DFT (LDA) gives CS2 (space group P4_2/mnm) (at a pressure of 4 GPa) a volume of 18.4 Å³ per atom.